Calculated properties

r2SCAN on r2SCAN+rVV10 geometries predicts that a surface O atom (bonded to 2 Hf, and to Zr of the adsorbate; 0.1 Å below the adsorbate-free surface's top heavy atom; one of 2 alike) beside reacted ZrCp(NMe2)3 (turned into C11H24N3Zr (with H from the slab, on Hf and O)) on monoclinic HfO2(001) hydroxylated to 7.6 bridged OH groups/nm² (at a coverage of 0.95/nm²) (remark: other products may be lower) has a Bader charge of O (ground state) of -1.31 e, a Bader charge of O (with the core hole, counting its charge) of -0.81 e and a range of the initial-state O 1s shifts over the like atoms (highest less lowest) of 0.26 eV.